Calculated properties

Fe5Co in Cmmm (on the lattice of Fe5Ir) was studied in PET-OMat-S (machine-learned potential), where its min. optical phonon freq. at Γ (imag. as negative) equals 154.4 1/cm.
Within r2SCAN0, zinc-blende InP in F-43m (-2% biaxial strain in the (110) plane) is found to have a theoretical minimum vertical band gap of 2.491 eV, an E_strained − E_unstrained of 9.826 meV per atom and an average in-plane stress (σxx + σyy)/2 (tensile > 0) of -3.046 GPa. When unstrained InP (zincblende, F-43m) is measured, the band gap is 1.34 eV (298 K, direct).
Within DFT (LDA), Ti3Pd2Zn in P4mm is found to have a magnetic moment per atom of 0.05 μB per atom.
Within r2SCAN+D3(BJ), γ′-GaSe (-4.5% biaxial strain parallel to (0001)) is found to have a theoretical electronic band gap of 1.86 eV. In experiments on unstrained GaSe (hexagonal), the band gap is 2.1 eV (300 K, direct).